DFT results

formula; symmetry; system; functional; remark; result
reaction Ru(EtCp)(dmpd)* → Ru(EtCp)* + dmpd* on Ru(0001) precovered with 1.3 dmpd per nm²; -; 1.59 nm² cell, dmpd: 2,4-dimethylpentadienyl; harmonic transition-state theory on RPBE//rev-vdW-DF2; "only an estimate, as no saddle converged; may be too fast, as any rise to the separated fragments isn't counted; the reactant is unbound in this method, so this means little"; "log10 of the forward rate constant in s⁻¹ (200 °C) -9.4; log10 of the forward rate constant in s⁻¹ (300 °C) -5.8; log10 of the forward rate constant in s⁻¹ (400 °C) -3.2"
silver; #225; suspended (111)-oriented film, 4.98 nm in thickness,, thickness of 21 atomic planes; RPBE on rescaled r²SCAN geometries; -; density of states at the Fermi level 0.282 states/(eV atom)
reaction Hacac* → acac* + H* on Al/Co-terminated CoAl(110); -; Hacac: acetylacetone (enol), acac: acetylacetonate; RPBE//rev-vdW-DF2; not checked against measurements; reaction energy (each species adsorbed separately) -0.94 eV
the reaction CH2CHCHC* → CHCHCHC* + H* on Si-terminated tetragonal WSi2(112); -; -; harmonic transition-state theory on RPBE//rev-vdW-DF2; the surface itself rearranges; "log10 of the forward rate constant in s⁻¹ (200 °C) -1.8; log10 of the forward rate constant in s⁻¹ (300 °C) 0.7; log10 of the forward rate constant in s⁻¹ (400 °C) 2.6"
SiH(CH₃)₃ adsorbate on Mo(110); -; -; detailed balance with unit sticking on rev-vdW-DF2; "this method missed its lab check on binding energies; some starts fell apart, so it may be short-lived"; "log10 of the desorption rate constant in s⁻¹ (200 °C) 11.4; log10 of the desorption rate constant in s⁻¹ (300 °C) 12.1; log10 of the desorption rate constant in s⁻¹ (400 °C) 12.6"
threefold-coordinated C atom with one dangling bond and three Si neighbours, near the interface between SiO₂ and the polar (0001) and (000-1) faces of 4H-SiC (model no. 3); -; 0.7 Å into the 4H-SiC from interface 2, the C face, (000-1), of 4H-SiC against SiO2, total charge 0, reaction: C• + H2 → C-H + H; HISS; "one path at one site in one model; the same calculation in HSE06 missed its lab check"; "forward barrier 0.38 eV; reverse barrier 0.34 eV; reaction energy (final less initial state) 0.04 eV"
clean Si(111)-2×2 with adatoms; -; "band of the Si-Si stretch of SiH3 bonded to Si (mixed with the motion of the slab's own bonds; one mode per cell) at the reacting site after the step SiH4(g) → SiH3* + H* (at an adatom and the nearest rest atom (bare Si and bare Si)), 1.5 nm² cell"; DFT (PBEsol); the product may have lower forms; harmonic wavenumber 447 cm-1
reaction RhH(PF3)4(g) + Al(CH3)3(g) → RhAl(s) + 4 PF3(g) + C2H6(g) + CH4(g); -; -; rev-vdW-DF2; this method missed its lab check, putting depositions too far uphill; "electronic reaction energy -1.55 eV; reaction free energy with each gas at 1 bar (200 °C) -4.14 eV; reaction free energy with each gas at 1 bar (300 °C) -4.65 eV; reaction free energy with each gas at 1 bar (400 °C) -5.15 eV"
C; Fd-3m; Ni on C's site, charge -1, 3 unpaired electrons, no free-carrier scattering, 1e20 defects/cm³; HSE06 (partly with r²SCAN force constants) + T-matrix and Boltzmann transport; "the same calculation in r2SCAN missed its lab check on dopants that give free carriers; leaves out scattering by the defect's spin or reorientation; from a small supercell, whose images affect the defect strongly"; "lattice thermal conductivity at 300 K (with only the defect's mass change) 731 W/(m K); lattice thermal conductivity at 300 K (with only the defect's force-constant change) 1090 W/(m K)"
gaseous LaCl2(NEtMe); -; name: dichloro(ethylmethylamido)lanthanum; binary-encounter-Bethe (BEB) theory on Hartree-Fock orbitals with an ωB97M-V threshold; "not checked against measurements; Hartree-Fock's electronic state may differ from DFT's"; "peak total electron-impact ionization cross section 21.6 Å²; electron energy at the peak of the ionization cross section 72 eV"
polar orthorhombic (Pca21) HfO₂ with Er on 6.25% of the cation sites and compensating vacancies on 1.56% of the O sites; -; (111) thin film under -2% epitaxial strain, equal biaxial, one Hf₃₀Er₂O₆₃ SQS supercell, single-domain, Cartesian 1 along the longest lattice vector of the polar cell, 3 along +P with fluorite as the zero of polarization; r2SCAN meta-GGA; not checked against measurements; "piezoelectric constant e33 -1.41 C/m²; piezoelectric constant e31 -1.09 C/m²; piezoelectric constant e32 -1.40 C/m²; piezoelectric constant e15 -0.13 C/m²; piezoelectric constant e24 0.69 C/m²"
zinc sulphide; #216; I_S at the (111) intrinsic stacking fault, charge state +1; PBEsol on r²SCAN geometries; not checked against measurements; "segregation energy (on the site nearest the fault plane, negative if bound, from the side of the polar fault on which the guest's energy is lower) -0.003 eV; segregation energy (on the lowest site near the fault, negative if bound, from the side of the polar fault on which the guest's energy is lower) -0.015 eV"
amorphous HfO2 with 6.7 OH per nm²; -; "reaction O-[C3H9Si]* + HfCl4 → O-HfCl3* + [C3H9Si]Cl at a full inhibitor layer of (dimethylamino)trimethylsilane (bound by SiMe3(NMe2) + H* → SiC3H9* + C2H7N; 2.5 per nm²), less one molecule per cell,, 1.19 nm² cell, gas at 10 Pa"; transition-state theory on r²SCAN+rVV10; "not checked against measurements; one patch of a glass that a learned potential made; with estimated vibrations"; "log10 of the net rate per site in s⁻¹, ignoring competing reactions (150 °C) -14.6; log10 of the net rate per site in s⁻¹, ignoring competing reactions (250 °C) -9.3; log10 of the net rate per site in s⁻¹, ignoring competing reactions (350 °C) -5.7"
alpha-quartz silica; #154; oxygen–silicon divacancy, spin magnetic moments of 1 and 0 μB in charge states +1 and 0, respectively; r2SCAN meta-GGA; "one charge is never the lowest (negative U); this method missed its lab check"; "transition level above valence band (+1/0) 0.43 eV; transition level below conduction band (+1/0) 6.18 eV"
hydroxylated m-ZrO₂(-111) with 4.5 bridging OH/nm²; -; "MoCl5 adsorbed on a full inhibitor layer of acetic acid (bound by AcOH + OH* → C2H3O2* + H2O; 4.5 per nm²), A = 1.33 nm², P = 10 Pa"; transition-state theory on rev-vdW-DF2//r²SCAN+rVV10; "not checked against measurements; with estimated vibrations"; log10 of the equilibrium fractional coverage by the intact molecule, ignoring reactions (400 °C) -9.0
InGaZnO4; P2/m; W on In's site, with its cations ordered, on the In site with 6 O neighbours at a mean 2.19 Å, net spin 0 μB at charge +3 and 1 μB at charge +2; r2SCAN meta-GGA; such barriers missed their lab check, and real ones can be far lower; classical capture barrier from the configuration-coordinate curves (hole capture at charge +2) 0.05 eV